Calculations on the (001) surface of MnIr2Te6 (C2/m, #12) (terminated by a half-occupied layer of Mn, with Te beneath) with r²SCAN yield an atom-projected moment m of the Mn atoms closest to the surface of 3.87 μB.
With r²SCAN, we obtain for the (10-11) surface of MnPd5 (P-62m, #189) (terminated by a half-occupied layer of Mn, with Pd beneath) an atom-projected moment m of the Mn atoms closest to the surface of 4.26 μB.
Calculations on the (110) surface of Mn5Co3 (Cmmm, #65) (terminated by a half-occupied layer of Mn, with Co beneath) with r²SCAN yield an atom-projected moment m of the Mn atoms closest to the surface of 4.07 μB and an atom-projected moment m of the Co atoms closest to the surface of 1.56 μB.
Calculations on the (103) surface of Ba2CaCu2HgO6 (P4/mmm) (ending in O over O and Ba) with r²SCAN yield an atom-projected moment m of the Cu atoms closest to the surface of 0.18 μB.
Calculations on the (110) surface of thortveitite-type Mn2P2O7 (C2/m, #12) (terminated by 2 O, with Mn beneath) with r2SCAN+U yield an atom-projected moment m of the Mn atoms closest to the surface of 4.14 μB.
Calculations on the (20-1) surface of Sr2Cu(PO4)2 (C2/m) (ending in Sr over O) with r²SCAN yield an atom-projected moment m of the Cu atoms closest to the surface of 0.69 μB.
Calculations on the (100) surface of Gd(NO3)(OH)2 (P21) (ending in 2 O over H) with r2SCAN+rVV10 yield an atom-projected moment m of the Gd atoms closest to the surface of 6.87 μB.
With r²SCAN, we obtain for the (10-1) surface of double perovskite Ca2FeReO6 (terminated by a half-occupied layer of O, with a half-occupied layer of O, O, Ca2FeRe, O, 2 O, 2 O and O beneath) an atom-projected moment m of the Re atoms closest to the surface of 0.29 μB and an atom-projected moment m of the Fe atoms closest to the surface of 3.38 μB.
Calculations on the (101) surface of RbNa2NiO2 (I4/mmm, #139) (terminated by a half-occupied layer of Rb, with Na beneath) with r²SCAN (remark: The ionisation energy lies outside the usual range, so it may be wrong) yield an atom-projected moment m of the Ni atoms closest to the surface of 0.82 μB.
With r2SCAN+rVV10, we obtain for the (010) surface of C14H16CuN6S2 (Cmc21, #36) (N-terminated, with 2 H beneath) an atom-projected moment m of the Cu atoms closest to the surface of 0.65 μB.
Calculations on the (10-1) surface of Au3F8 (P21/c) (ending in F over AuF2) with r2SCAN+rVV10 yield an atom-projected moment m of the Au atoms closest to the surface of 0.00 μB.
Calculations on the (110) surface of NiPt4 (I4/m, #87) (terminated by a half-occupied layer of Ni, with Pt beneath) with r²SCAN yield an atom-projected moment m of the Ni atoms closest to the surface of 1.14 μB and an atom-projected moment m of the Pt atoms closest to the surface of 0.28 μB.
With r²SCAN, we obtain for the (001) surface of Ba2Gd(BO3)2Cl (P21/m) (ending in Ba over Cl) an atom-projected moment m of the Gd atoms closest to the surface of 6.86 μB.
With r²SCAN, we obtain for the (001) surface of CePt (Cmcm, #63) (CePt-terminated, with CePt beneath) an atom-projected moment m of the Ce atoms closest to the surface of 1.07 μB.
With r2SCAN+rVV10, we obtain for the (001) surface of C20H28N8Na2NiO6 (P-1, #2) (terminated by N (out of CN), with a half-occupied layer of H, C (out of CN), a half-occupied layer of H, C, N (out of CN), a half-occupied layer of H, H, C, N, C (out of CN) and H beneath) an atom-projected moment m of the Ni atoms closest to the surface of 1.64 μB.
Calculations on the (01-15) surface of BaNi2V2O8 (R-3, #148) (O-terminated, with 2 O beneath) with r2SCAN+U yield an atom-projected moment m of the Ni atoms closest to the surface of 1.64 μB.